{"compound": "amorphous Si29Ga8Te63", "method": "r2SCAN with HSE06's shift", "remark": "a learned potential made the glass; this method failed a lab check: Tauc gap, between like materials", "computed optical band gap (Tauc) [eV]": 1.223}
{"compound": "a-(SiO2)0.46(HfO2)0.391(Al2O3)0.149", "method": "r2SCAN with HSE06's shift", "remark": "a learned potential made the glass", "computed optical band gap (Tauc) [eV]": 6.110, "index of refraction at 633 nm": 1.725}
{"compound": "a-(SiO2)0.56(GeO2)0.25(ZnO)0.12(TiO2)0.07", "method": "r2SCAN with HSE06's shift", "remark": "a learned potential made the glass", "computed optical band gap (Tauc) [eV]": 5.095, "index of refraction at 633 nm": 1.579}
{"compound": "a-(Nb2O5)0.93(Ta2O5)0.07", "method": "r2SCAN with HSE06's shift", "remark": "a learned potential made the glass", "computed optical band gap (Tauc) [eV]": 4.160}
{"compound": "amorphous Sb30Ge14Se40Te16", "method": "r2SCAN with HSE06's shift", "remark": "a learned potential made the glass; this method failed a lab check: Tauc gap, between like materials", "computed optical band gap (Tauc) [eV]": 0.958}
{"compound": "a-(B2O3)0.379(SiO2)0.621", "method": "r2SCAN with HSE06's shift", "remark": "a learned potential made the glass", "computed optical band gap (Tauc) [eV]": 8.208, "index of refraction at 633 nm": 1.464}
{"compound": "a-Si0.59Al0.22B0.19O0.735N0.706", "method": "r2SCAN with HSE06's shift", "remark": "a learned potential made the glass", "computed optical band gap (Tauc) [eV]": 5.214, "index of refraction at 633 nm": 1.764}
{"compound": "amorphous As33Ge32Te35", "method": "r2SCAN with HSE06's shift", "remark": "a learned potential made the glass; this method failed a lab check: Tauc gap, between like materials", "computed optical band gap (Tauc) [eV]": 0.458}